DFT results

* O-doped wurtzite AlN with O on 6.25% of anion sites and charge-compensating vacancies on 2.08% of cation sites, (0001) film at +1% biaxial strain, Al47N45O3 cell, lowest unconstrained path found for polarization reversal in 48 formula units: DFT (r2SCAN) (remark: not checked against measurements) ferroelectric switching energy barrier 76.7 meV per formula unit
* polar orthorhombic (Pca21) Hf0.5Zr0.5O2 with Ge on 3.12% of the cation sites and Ce on 3.12% of the cation sites, stress-free, one quasi-random Hf15Zr15GeCeO64 cell, uniform polarization reversal with the polar and spacer layers swapping roles: HSE06 on r2SCAN+rVV10 geometries (remark: not checked against measurements; may be too low, as this method's own top may lie elsewhere; another path to the same state is lower) ferroelectric switching energy barrier 30.8 meV per formula unit
* HfO2:Na (Pca2₁, 6.25% cation-site substitution, 4.69% of O sites vacant for charge balance), σ = 0, Hf30Na2O61 SQS (one configuration), homogeneous P reversal through Pbcm, O anions traversing the metal planes: DFT-LDA (remark: not checked against measurements) ferroelectric switching energy barrier 180.3 meV per formula unit, energy difference between the reversed and initial states at fixed dopant positions 17.0 meV per formula unit, Ps along c (ΔP/2) 68.3 μC cm⁻²
* wurtzite GaN co-doped with Ca (16.7% of cation sites) and Ti (16.7% of cation sites), (0001) thin film, +2% epitaxial strain, one Ga32Ca8Ti8N48 SQS supercell, lowest unconstrained path found for ferroelectric switching of 48 f.u.: r2SCAN+rVV10 (remark: not checked against measurements) ferroelectric switching energy barrier 73.4 meV per formula unit
* polar orthorhombic (Pca21) Hf0.5Zr0.5O2 with Ce on 6.25% of the cation sites, (001) film at +3% biaxial strain, one quasi-random Hf15Zr15Ce2O64 cell, uniform polarization reversal through the tetragonal structure: HSE06 on r2SCAN+rVV10 geometries (remark: not checked against measurements; the path passes a structure below both polar states; the tetragonal structure is no minimum here, so the path may pass by others) ferroelectric switching energy barrier 29.1 meV per formula unit
* wurtzite AlN co-doped with In (8.33% of cation sites) and La (8.33% of cation sites), 0 GPa, one Al40In4La4N48 quasirandom supercell, spatially uniform +P to −P switching through P6_3/mmc: DFT (r2SCAN) (remark: not checked against measurements) ferroelectric switching energy barrier 318.4 meV per formula unit, energy difference between the reversed and initial states at fixed dopant positions 3.4 meV per formula unit, Ps along c (ΔP/2) 124.8 μC cm⁻²
* HfO2:Tb (Pca2₁, 12.5% cation-site substitution, 3.12% of O sites vacant for charge balance), 0 GPa, one Hf28Tb4O62 quasirandom supercell, spatially uniform +P to −P switching, tetragonal pathway: HSE06 on r2SCAN+rVV10 geometries (remark: not checked against measurements) ferroelectric switching energy barrier 39.8 meV per formula unit
* w-ZnO with 2.08% Ce and 2.08% compensating vacancies on the cation sublattice, fully relaxed, one Zn46CeO48 SQS, lowest unconstrained polarization switching pathway found for 48 f.u.: DFT-LDA (remark: not checked against measurements) ferroelectric switching energy barrier 60.4 meV per formula unit